formula  space group  system  theory  remark  result
bixbyite indium oxide  Ia-3  N_O center, charge 0, spin 1/2, about C1 symmetry, nucleus: O with 4 In at 2.11 to 2.27 Å, 2.88 Å from the atom with the most spin  r2SCAN on HSE06 geometries  the sign means little, as η is near 1  quadrupole coupling eQVzz/h of ¹⁷O -2.21 MHz
La3Pd4Zn4  Immm  r2SCAN structure, axes a < b < c  r2SCAN + Boltzmann transport with a constant mean free path  this method missed its lab check; the bands' parts of the mean Hall coefficient nearly cancel, so unequal scattering could change even its sign  ordinary weak-field Hall coefficient at 295 K (negative if electron-like) (field along a) -2.99 ×10⁻¹⁰ m³/C; ordinary weak-field Hall coefficient at 295 K (negative if electron-like) (field along b) 0.017 ×10⁻¹⁰ m³/C; ordinary weak-field Hall coefficient at 295 K (negative if electron-like) (field along c) -1.54 ×10⁻¹⁰ m³/C; ordinary weak-field Hall coefficient at 295 K (negative if electron-like) (averaged over directions) -1.51 ×10⁻¹⁰ m³/C
bare (101)-oriented anatase TiO2 substrate  -  ordered monolayer of the thiol C12H10S (R-SH → RS* + H*, R = biphenyl-4-yl, H* on a surface anion), 2.58 molecules per nm², 1 per cell  rev-vdW-DF2  this kind of calculation missed its lab check; such tilts were far too large  tilt of the tails from the surface normal 58 degrees
an isolated pair of neutral F and Sc atoms  -  lowest electronic state found, spin-unrestricted  scalar-relativistic MP2  unlike r2SCAN's  net number of unpaired spins (0.4 Å apart) 0.00; net number of unpaired spins (0.9 Å apart) 0.00; net number of unpaired spins (1 Å apart) 0.00
clean Ir(111)  -  surface Ir atom (bonded to H and 9 Ir; 0.1 Å above the adsorbate-free surface's top heavy atom) beside the adsorbed product of the step GeH4 → GeH3* + H*, coverage 0.98 per nm²  r2SCAN+rVV10  the product may have lower forms  bond length Ir-H 1.59 Å; shortest bond length Ir-Ir 2.71 Å; longest bond length Ir-Ir 2.74 Å
gas-phase negative ion formation via e⁻ + Si(SiH3)Cl → Si(SiH3)⁻ + Cl  -  -  ωB97M-V//ωB97X-D3(BJ)  not checked against measurements  thermochemical threshold energy at 0 K 2.75 eV
Si/IrAl(110) (Al–Ir-terminated surface)  -  2.0 Si atoms/nm², most stable site  rev-vdW-DF2  -  largest displacement of a host atom 0.13 Å; strain energy of the host lattice 0.28 eV
HfI4 adsorbed on hydroxylated monoclinic HfO2(-111), with 2.3 terminal OH and 2.3 bridging OH per nm²  -  coverage 0.76 per nm², reacted: split into HfI3 (on Hf and O) and I (on Hf), 1 Hf-I bond opened  RPBE-D3//r2SCAN+rVV10  not checked against measurements; other products may be lower  reactive adsorption energy from the gas (negative if exothermic) -2.52 eV
2H-tungsten diselenide  -  N_Se-N_Se complex, 2H polytype, at the measured lattice, charge 0, atom: W with 2 N at 2.00 Å and 4 Se at 2.56 to 2.59 Å, 2.0 Å from the defect  r²SCAN  -  Bader charge of W (ground state) 1.55 e; change in the Bader charge of W (from the perfect crystal) 0.45 e
gas-phase negative ion formation via e⁻ + TeI3 → TeI2⁻ + I  -  -  r2SCAN-D4//ωB97X-D3(BJ)  not checked against measurements  thermochemical threshold energy at 0 K -1.92 eV
gaseous TiCl3Br  -  name: bromotrichlorotitanium  ωB97M-V//ωB97X-D3(BJ)  -  Ti 3d share of the extra electron's orbital in the relaxed anion 72 %; Cl 3p share of the extra electron's orbital in the relaxed anion 14 %; Br 4p share of the extra electron's orbital in the relaxed anion 6 %; share of the extra electron's orbital in the relaxed anion that lies outside the free atoms' occupied shells 8 %; root-mean-square radius of the extra electron's orbital in the relaxed anion 1.3 Å
amorphous InGaZnO4 with an amorphous HfO2 overlayer  -  O atom (bonded to 3 In at 2.07 to 2.18 Å; 2.2 Å from the defect's centre; 4.3 Å into the amorphous InGaZnO4 from the interface) at an O vacancy (charge +2; 5.2 Å into the amorphous InGaZnO4 from the interface) in a stack  r2SCAN ΔSCF on HSE06 geometries  atoms' shifts narrowly missed their lab check; one small model of the interface; includes a wider rearrangement of the stack; atoms move off their sites  core-level O 1s binding-energy shift (relative to the mean line inside the amorphous InGaZnO4 without the defect) -0.24 eV
a-InGaZnO4 (cooling rate 270 K/ps)  -  O atom (bonded to 2 In, 1 Ga and 2 Zn; to 2 In, 1 Ga and 1 Zn without the defect; 3.22 Å from the defect) at interstitial H (charge -1; as H on metal; nearest metals Zn at 1.6 Å, Zn at 1.8 Å, In at 2.7 Å, Zn at 3.2 Å and Zn at 3.6 Å)  HSE06 on r2SCAN geometries  such values missed their lab check; a learned potential made the glass; the structure isn't a minimum in HSE06; usually not the lowest form at this charge  quadrupole coupling C_Q of ¹⁷O 2.64 MHz
decomposition of chemisorbed or physisorbed CH3CCH2 to surface-bound CH2CCH2 and H on Ni/Si-terminated NiSi(111)  -  -  rev-vdW-DF2  this method missed its lab check  activation barrier from the adsorbed reactant 1.58 eV
the gas-phase ion-pair formation e⁻ + TaO(NH2)3 → Ta(NH2)3⁺ + O⁻ + e⁻  -  -  B2GP-PLYP-D3(BJ)//ωB97X-D3(BJ)  not checked against measurements  thermochemical threshold energy at 0 K 12.72 eV
4H-silicon carbide  P6_3mc  H_i-Cl_C complex, 4H polytype, charge +1, spin 1/2, on the quasi-cubic site of C, about C1 symmetry, nucleus: C with 4 Si at 1.83 to 1.90 Å, 1.83 Å from the atom with the most spin  HSE  -  principal ¹³C hyperfine value (smallest in size) 30.2 MHz; principal ¹³C hyperfine value (middle in size) 30.5 MHz; principal ¹³C hyperfine value (largest in size) 35.8 MHz; core-polarization part of the isotropic ¹³C hyperfine coupling 0.28 MHz
α-Al2O3  R-3c  interstitial Co, net spin 1 μB at charge 0 and 0 μB at charge -1  DD-r2SCAN  one charge is never the lowest (negative U); a lower electronic state was found; such values missed their lab check  relaxation energy (charge 0, from the geometry of charge -1) 2.10 eV; relaxation energy (charge -1, from the geometry of charge 0) 2.57 eV
hydrogen interstitial close to the amorphous HfO2/amorphous InGa3Zn2O8 interface  -  3.8 Å into the amorphous HfO2 from interface 2, bonded to 1 O at charge +1, bonded to 3 Hf at charge -1  HSE  one site in one model; this method missed its lab check  isotropic H-1 hyperfine coupling of the atom with the most spin (charge state 0) 994.0 MHz
beta-silicon nitride  -  Zr_Si center, neutral, 1e20 defects/cm³, averaged over directions  HSE06 (partly with r2SCAN force constants) + T-matrix and Boltzmann transport  the same calculation in r2SCAN missed its lab check; may not be converged in the phonon mesh; this method makes the pure crystal's conductivity far too high  lattice thermal conductivity at 300 K (with only the defect's mass change) 103 W/(m K); lattice thermal conductivity at 300 K (with only the defect's force-constant change) 92.2 W/(m K)
Pca2_1 Hf0.5Zr0.5O2 (010) slab in vacuum (2 cation layers)  -  polar axis c, Hf and Zr in alternate planes, bare  r2SCAN+rVV10  not checked against measurements; the film left that phase as it relaxed, and what it became depends on the search  mean bond length in cation layer 1 (counted from the surface, mean of both faces) 2.065 Å
adsorbate-free Si(001)-(2x1)  -  band of the Si-H stretch of SiH bonded to three Si (one mode per cell) at the reacting site after the step PH3(g) → PH2* + H* (at the two atoms of one dimer (bare Si and bare Si)), 2.4 nm² cell  r2SCAN+rVV10  not checked against measurements; this method's intensities are noisy on Si and Ge, and weak ones by twofold or more; the product may have lower forms  infrared intensity (per cell, field normal to the surface) 12 km/mol
pair of neutral B and Ta atoms in vacuum  -  lowest electronic state found, relative to the separate atoms  scalar-relativistic ωB97M-V  not checked against measurements  interaction energy (0.15 Å apart) 10708.9 eV; interaction energy (0.2 Å apart) 5894.4 eV; interaction energy (0.25 Å apart) 3576.6 eV; interaction energy (0.3 Å apart) 2330.0 eV; interaction energy (0.35 Å apart) 1581.0 eV; interaction energy (0.4 Å apart) 1099.3 eV
interstitial O in amorphous In-Ga oxide (In:Ga = 2:1)  -  at a site where it rests at charge 0 as a peroxide ion, with O bonded to In at 2.14 Å, In at 2.15 Å, and O bonded to In at 2.27 Å, In at 2.28 Å, In at 2.63 Å, Fermi level at the conduction band minimum, against ½O2  r²SCAN  a learned potential made the glass; not checked against measurements, and a related check on crystals missed; one site in one model  formation energy (charge -2) -0.42 eV
indium zinc oxide (amorphous, 1 In per 3 Zn)  -  15 O atoms (those within 4 Å of the defect) at an O vacancy holding two H (charge 0; as two H on metals; the missing O was bonded to 2 In and 2 Zn; nearest metals Zn at 1.9 Å, Zn at 2.3 Å, In at 2.4 Å, In at 2.6 Å and Zn at 2.7 Å)  r²SCAN  not checked against measurements; a learned potential made the glass; includes a lasting rearrangement of the glass  mean initial-state O 1s binding-energy shift (relative to the same atoms without the defect) 0.03 eV
H_i defect in amorphous Ga-Zn oxide, cation ratio Ga:Zn = 1:1  -  162-atom sample no. 4  HSE06 (relaxed in HSE06) + transition-state theory with r2SCAN prefactors  a learned potential made the glass; the activation energy is too high, to judge by measurements  activation energy of the defect's diffusivity (charge +1, 100 to 400 °C) 1.20 eV; log10 of the diffusivity's Arrhenius prefactor in cm²/s (charge +1, 100 to 400 °C) -1.5
Ni in place of one Al atom 1.1 Å below the Al-terminated Al3Ta(110) surface  -  -  r2SCAN+rVV10 on rescaled rev-vdW-DF2 geometries  the same calculation in rev-vdW-DF2 missed its lab check on pure metals  substitution energy (Ni taken from ferromagnetic solid Ni, Al returned to solid Al) 0.69 eV; segregation energy (from the like site 4.0 Å deep, negative if this site is favored) -0.15 eV
gas-phase dissociative electron attachment e⁻ + InMePh → InPh + CH3⁻  -  -  r2SCAN-D4//ωB97X-D3(BJ)  not checked against measurements  thermochemical threshold energy at 0 K 1.18 eV
gaseous SMe⁻  -  singlet, anion of: methanethiyl radical  ωB97X-D3(BJ)  -  zero-point energy 0.990 eV; lowest harmonic wavenumber 738 cm-1; highest harmonic wavenumber 3031 cm-1
clean Ge(001)-2×1 terminated by a monolayer of Si  -  reaction SiH2Cl2(g) → SiHCl2* + H* (dissociative adsorption) at the two atoms of one dimer (bare Si and bare Si), 2.56 nm² cell  r2SCAN+rVV10  -  Si-Si distance at the transition state (a bond that the reaction forms) 2.90 Å; H-Si distance at the transition state (a bond that the reaction forms) 1.67 Å; Si-H distance at the transition state (a bond that the reaction breaks) 1.61 Å; lower bound on the transition state's imaginary frequency 87 cm-1
alpha-quartz silica  P3_221  H_i center, charge 0, spin 1/2, about C2 symmetry, nucleus: O with 2 Si at 1.61 to 1.62 Å, 2.42 Å from the atom with the most spin, mean of 2 alike  HSE  this charge is never the stable one  isotropic ¹⁷O hyperfine coupling a -9.17 MHz; axial ¹⁷O hyperfine coupling b (A∥ = a + 2b) -4.75 MHz; quadrupole coupling eQVzz/h of ¹⁷O -5.47 MHz; field-gradient asymmetry η 0.20; net spin on the atom (in its Voronoi cell) 0.024 electrons; net s spin on the atom (in its PAW sphere) 0.001 electrons
Ru(CH2CHCH2)(cod) adsorbed on Ru(0001)  -  cod: 1,5-cyclooctadiene  rev-vdW-DF2  this method missed its lab check  formation energy (against Ru(s), CH4(g) and H2(g)) 9.12 eV
gaseous SeCl(NH2)  -  name: amidochloroselenium  ωB97M-V//ωB97X-D3(BJ)  not checked against measurements; spin-contaminated  anion vertical detachment energy (the anion is in loosely held pieces) 4.34 eV